Calculated properties

When NbSiC₂ (P3m1) is calculated with AM05, the electronic density of states near the Fermi level (within about 0.4 eV) is 0.272 states/eV per atom.
When a neutral nitrogen vacancy defect (site 2 of 4) in TiMoN₂ (P3m1) (32-atom cell) is calculated with GGA-PBE, the electronic density of states near the Fermi level (within about 0.4 eV) is 0.517 states/eV per atom, the spin polarization P close to the Fermi level is -2.97 % and the largest single-site spin moment (m_max) is 0.413 Bohr magnetons.
When zinc incorporated on the germanium sublattice (site 1 of 2) in Ag₅CuGe₂ (Pmm2) (25% Zn) is calculated with PBE+SOC, the electronic density of states near the Fermi level (within about 0.4 eV) is 0.299 states/eV per atom.
We ran rev-vdW-DF2 on Pd2Se3S (Pc) (remark: doubtful) and found that its electronic density of states near the Fermi level (within about 0.4 eV) is 0.227 states/eV per atom.
We ran r²SCAN+D3(BJ) on Al₄P₂S₃ (P6̄m2) (remark: doubtful) and found that its electronic density of states near the Fermi level (within about 0.4 eV) is 0.159 states/eV per atom.
When rock-salt indium nitride is calculated with PW91 (remark: doubtful), the electronic density of states near the Fermi level (within about 0.4 eV) is 0.042 states/eV per atom.
When HfTiSi₄ (C2/m) is calculated with revPBE, the electronic density of states near the Fermi level (within about 0.4 eV) is 0.269 states/eV per atom.
When a neutral iridium vacancy defect in IrPtPd₂Si₄ (Pm) (32-atom cell) is calculated with GGA-PBEsol, the electronic density of states near the Fermi level (within about 0.4 eV) is 0.224 states/eV per atom.
We ran GGA-PBEsol on TaSTe (I4̄m2) and found that its electronic density of states near the Fermi level (within about 0.4 eV) is 0.583 states/eV per atom.
When Te substituting for P (9-fold site) in LiCo6P4 (P-6m2) (12.5% Te) is calculated with r²SCAN, the electronic density of states near the Fermi level (within about 0.4 eV) is 0.586 states/eV per atom.
We ran GGA-PBEsol on AgCuAl₂ (P2/m) (under +2.4% of biaxial strain in the (001) plane (on the ordered crystal's own axes)) and found that its electronic density of states near the Fermi level (within about 0.4 eV) is 0.325 states/eV per atom.
We ran GGA-PBEsol on platinum incorporated on the copper sublattice in RuCuAl₂ (Cmme) (1 in 8) and found that its electronic density of states near the Fermi level (within about 0.4 eV) is 0.485 states/eV per atom.